Computed values

HISS run on wurtzite GaN (space group P63mc), Si on Ga's site next to a vacancy of Ga, net spin 2 μB at charge 0 and 1 μB at charge -1 (remark: the spin is unsure; such barriers missed their lab check, and real ones can be far lower) finished: electron capture barrier from Marcus theory (initial charge state 0) = 0.68 eV, non-radiative hole-capture barrier by Marcus theory, starting from charge state -1 = 0.50 eV
r2SCAN meta-GGA run on 4H-silicon carbide, N(C)–N(i) center, at the k site of the C sublattice, magnetization 1 μB (charge state +1) and 0 μB (charge state 0), metastable geometry in charge state 0 (remark: it has rearranged away from the named sites; the carrier changes its orbital on the way; such barriers missed their lab check, and real ones can be far lower) finished: non-radiative hole-capture barrier by Marcus theory, starting from charge state 0 = 0.01 eV
DD-r2SCAN run on cubic yttrium oxide, Ni(Y) defect, yttrium site having 6 oxygen neighbours, mean distance 2.28 Å, excess of spin-up over spin-down worth 1 μB at charge -2 and 0 μB at charge -3, charge -3 relaxed to a metastable form (remark: it has rearranged away from the named sites; from an extrapolated curve; such barriers missed their lab check, and real ones can be far lower) finished: electron capture barrier from Marcus theory (initial charge state -2) = 0.26 eV
r2SCAN meta-GGA run on tetragonal SrTiO3 (space group I4/mcm), Cr on Ti's site, net spin 0 μB at charge +2 and 1 μB at charge +1 (remark: the same atoms are lower as another defect; depends on the cell's size; may include a distortion of the host itself; such barriers missed their lab check, and real ones can be far lower) finished: electron capture barrier from Marcus theory (initial charge state +2) = 0.34 eV, ΔEb for hole capture, q = +1 (classical, from potential energy curves along the configuration coordinate) = 0.04 eV, non-radiative hole-capture barrier by Marcus theory, starting from charge state +1 = 0.04 eV